We ran PBE on Al2 Lu1 O6 Y1 (space group #155) and found that its electron effective mass is 0.50 m0. When Ga2In3AlN6 (space group Amm2) is calculated with r2SCAN, the electron effective mass is 0.28 m0. We ran PBEsol on Al2 Ba1 O6 Zr1 (space group #123) and found that its electron effective mass is 0.60 m0. We ran PBEsol on ferroelectric orthorhombic HfO$_2$ (ε$_{biax}$ = +1.2% in the (001) plane) and found that its electron effective mass is 1.78 m0. We ran PBE on Nb1 O4 Sc1 (space group #115) (8 GPa) (remark: doubtful) and found that its electron effective mass is 0.63 m0. When ordered Sc$_{0.875}$Al$_{0.125}$N (space group #12) is calculated with r2SCAN, the electron effective mass is 0.28 m0. We ran PBEsol on a 2D slab of Sb2 Se3 and found that its electron effective mass is 0.12 m0. When Al1 In3 N7 Sc3 (space group #8) is calculated with r2SCAN, the electron effective mass is 0.52 m0. We ran LDA on Ta3N5 (space group Imm2) (-3% biaxial strain in the (001) plane) and found that its electron effective mass is 1.00 m0. When Cu3TeS3Cl (space group R3m) is calculated with PBEsol, the electron effective mass is 0.58 m0. When 33R-SiC (uniaxial strain ε = +3% along [11$\bar{2}$0]) is calculated with PBEsol (remark: doubtful: the result may have an error that comes from the set-up or the analysis), the electron effective mass is 0.45 m0. When unstrained SiC (α, P63mc) is measured, the electron mass is 0.6 m_e (averaged effective mass). When O9 Pb3 Sn2 Zr1 (space group #38) is calculated with SCAN, the electron effective mass is 0.47 m0. When HfTi3O8 (space group C2/m) is calculated with PBE (remark: doubtful), the electron effective mass is 0.97 m0. When H4 Mg3 O5 (space group #164) (uniaxial strain ε = +0.8% along [1$\bar{1}$00]) is calculated with PBEsol+D3, the electron effective mass is 0.41 m0. We ran PBEsol on In1 Na1 Te2 (space group #140) (1 GPa) and found that its electron effective mass is 0.20 m0. We ran PBE on Al1 Ga1 Mg3 O6 (space group #160) and found that its electron effective mass is 0.33 m0. We ran r2SCAN on Hf1 O9 Pb3 Sn2 (space group #65) (6 GPa) (remark: doubtful) and found that its electron effective mass is 0.31 m0. When Ge6 S1 Se2 Te3 (space group #12) is calculated with vdW-DF-cx (remark: doubtful), the electron effective mass is 0.10 m0. When Ag1 Cl6 Li5 (space group #12) is calculated with PBE, the electron effective mass is 0.56 m0. When LiI (space group P63/mmc) is calculated with GLLB-SC, the electron effective mass is 0.31 m0. We ran WC on Bi1 O3 Sc1 (space group #161) and found that its electron effective mass is 0.70 m0. We ran PBEsol+D3 on ordered KNaSi$_{0.25}$Ge$_{0.75}$As$_2$ (space group #5) (ε$_{biax}$ = -1.2% in the (001) plane) (remark: doubtful) and found that its electron effective mass is 0.97 m0. When ordered In$_{0.2}$Ga$_{0.4}$Al$_{0.4}$As (space group #119) is calculated with PBEsol, the electron effective mass is 0.05 m0. When Ba2 F6 Mg1 (space group #164) is calculated with PBE, the electron effective mass is 0.50 m0.